Calculated properties

[DFT (r2SCAN)] tetragonal Sr2Y4Bi3O4Te in #123: shear modulus = 29 GPa, Young's modulus E = 76 GPa
[DFT (r2SCAN)] orthorhombic ZnZr6S4 in #63: shear modulus = 50 GPa, Young's modulus E = 132 GPa
[DFT (r2SCAN)] cubic Hf3N4 in I-43d: shear modulus = 117 GPa, Young's modulus E = 297 GPa
[DFT (r2SCAN)] monoclinic LaInBi2 in #11: shear modulus = 28 GPa, Young's modulus E = 72 GPa
[r²SCAN+rVV10] Li4ZnP2 in Cc: shear modulus = 47 GPa, Young's modulus E = 108 GPa
[r²SCAN+U] KTaSb2O6 in Pa-3: shear modulus = 37 GPa, Young's modulus E = 95 GPa
[DFT (r2SCAN)] triclinic LaMo5ReSe2S6 in #1: shear modulus = 45.9 GPa, Young's modulus E = 115 GPa
[DFT (r2SCAN)] tetragonal AgCdInSiP2S2 in #113: shear modulus = 24 GPa, Young's modulus E = 63 GPa
[r²SCAN+rVV10] hexagonal Al5C3N in #194: shear modulus = 125 GPa, Young's modulus E = 304 GPa
[DFT (r2SCAN)] cubic LuPd3Se4 in #223: shear modulus = 18 GPa, Young's modulus E = 50 GPa
[r²SCAN+U] triclinic CuNi4O5 in #2: shear modulus = 88 GPa, Young's modulus E = 230 GPa
[r²SCAN+U] CuBe4O5 in C2: shear modulus = 89 GPa, Young's modulus E = 233 GPa